DFT results

orthorhombic LiB2C2 (Pbcn) by DFT (r2SCAN) => heat of formation -0.08 eV per atom
orthorhombic BeIrZr (Pnma) by DFT (r2SCAN) => heat of formation -0.79 eV per atom
rhombohedral Lu2Gd2Ba3O9 (R3) by DFT-PBE => heat of formation -3.13 eV per atom
trigonal Ta2CS2 (P3m1) by r²SCAN+rVV10 => heat of formation -1.10 eV per atom
orthorhombic Pt2Th (Cmcm) by DFT (r2SCAN) => heat of formation -1.13 eV per atom
GdPd6Hg (Fm-3m) by DFT (r2SCAN) => heat of formation -0.49 eV per atom
2H-GaS by DFT-PBE => heat of formation -0.66 eV per atom; vs measured: formation enthalpy = -209.3 kJ/mol (298 K)
tetragonal CuLaOS (P4/nmm) by r²SCAN+rVV10 => heat of formation -2.30 eV per atom
hexagonal NiHf6As2 (P-62m) by DFT (r2SCAN) => heat of formation -0.74 eV per atom
Li4ZrTiO6 (C2) by DFT (r2SCAN) => heat of formation -2.89 eV per atom
triclinic P4S16 (P-1) by r²SCAN+D3 => heat of formation -0.11 eV per atom
trigonal Co3Na2Sb2O7 (P3) by r²SCAN+U => heat of formation -1.45 eV per atom
tetragonal CrMgK2F6 (P4/mmm) by DFT (r2SCAN) => heat of formation -3.21 eV per atom
orthorhombic Cs3SeI (Pnma) by r²SCAN+rVV10 => heat of formation -1.41 eV per atom
orthorhombic Cu2MnMgP2 (Pmn21) by DFT (r2SCAN) => heat of formation -0.42 eV per atom
orthorhombic La2GeI2 (Pmc21) by r²SCAN+rVV10 => heat of formation -1.32 eV per atom
Na3Cu7S7 (P-6m2) by DFT (r2SCAN) => heat of formation -0.58 eV per atom
trigonal GaTa4C3 (P3m1) by DFT (r2SCAN) => heat of formation -0.65 eV per atom
monoclinic RhGe3AsP2 (Cm) by DFT (r2SCAN) => heat of formation -0.32 eV per atom
monoclinic Cd2Cu2Ba2S5 (C2/m) by DFT (r2SCAN) => heat of formation -1.25 eV per atom
orthorhombic Ba2Ge (Pnma) by r²SCAN+rVV10 => heat of formation -0.66 eV per atom
orthorhombic LuAgNaF5 (Pmc21) by DFT (r2SCAN) => heat of formation -3.19 eV per atom
tetragonal MoCa3N4 (I-42m) by DFT-PBE => heat of formation -0.94 eV per atom
cubic TaCsCl6 (F-43m) by rev-vdW-DF2 => heat of formation -1.74 eV per atom; vs measured: TaCsCl6 (phase not stated): formation enthalpy = -1410 kJ/mol (single crystal, 298 K)